Simulation summary

Sr6Cu2N [P2_1/c] by r²SCAN -> shortest Sr–N distance 2.59 Å, shortest Sr–Cu distance 3.14 Å
Ca2MnSnCl8 [P2/m] by HSE -> calculated Eg^dir 4.19 eV, bandgap calculated with spin–orbit coupling (SOC) 4.08 eV